DFT results

- amorphous Ga-Zn mixed oxide with a molar Ga-to-Zn ratio of 1:2, H atom (neighbours Zn at 1.58 Å (which has 3 O), Zn at 1.96 Å (4 O); nearest O at 2.61 and 2.62 Å) at interstitial H (charge -1; as H on metal; nearest metals Zn at 1.6 Å, Zn at 2.0 Å, Zn at 2.7 Å, Zn at 2.9 Å and Zn at 3.0 Å): HSE06 on r2SCAN geometries (remark: such values missed their lab check, which had only other elements; a learned potential made the glass; usually not the lowest form at this charge; includes a lasting rearrangement of the glass) ²H quadrupole coupling C_Q (eQV_zz/h) 0.056 MHz, EFG tensor asymmetry 0.45
- amorphous phase of In-Ga-Zn-O with 2:3:1 cation stoichiometry, H atom (of a hydroxyl; nearest O at 0.977 and 2.20 Å; its O has Ga at 1.90 Å (which has 5 O), In at 2.22 Å (6 O), In at 2.54 Å (4 O)) at interstitial H (charge -1; as a hydroxyl; nearest metals Ga at 2.3 Å, In at 2.7 Å, In at 2.8 Å, In at 3.1 Å and Ga at 3.2 Å): r2SCAN meta-GGA (remark: such values missed their lab check, which had only other elements; a learned potential made the glass; it may ionize in a larger cell; metals trap two of the electrons, and in HSE06 such forms are almost never as stable as charge +1) ²H quadrupole coupling C_Q (eQV_zz/h) 0.264 MHz, EFG tensor asymmetry 0.07